| Formula | System | Theory | Remark | E_ads for reactive adsorption from the gas phase (negative if exothermic) [eV] |
|---|---|---|---|---|
| SF₄ on a Si(100)-(2×1) slab whose dimers each hold one OH and one H, with all OH on the same side of the row | coverage 0.85 per nm², reacted: split into SF2 (unbound) and 2 × F (on Si), 2 S-F bonds opened | rev-vdW-DF2//r²SCAN+rVV10 | not checked against measurements; other products may be lower | -2.18 |
| trisilylamine adsorbed on bare Ir(111) | coverage 0.98 per nm², reacted: split into Si3NH3 (on Ir) and 6 × H (on Ir), 6 Si-H bonds opened | rev-vdW-DF2 | the same calculation in r2SCAN+rVV10 missed its lab check | -6.80 |
| HCl adsorbed on the hydroxylated (11̄02) surface of α-Al₂O₃ carrying 4.1 terminal and 4.1 bridging OH per nm² | coverage 0.82 per nm², reacted: split into Cl (on Al) and H (on O), 1 Cl-H bond opened | ωB97M-V//r²SCAN+rVV10 | not checked against measurements | -2.06 |
| butanal adsorbed on amorphous SiO2 with 4.1 F per nm² | coverage 0.69 per nm², reacted: its O on 1 Si, 1 of its C on 1 O, inserted into a surface bond, and in the surface 1 Si-O bond opened | rev-vdW-DF2//r²SCAN+rVV10 | not checked against measurements; one small patch, and a learned potential made the glass; the surface is metastable, as it has a lower form; other products may be lower | -1.03 |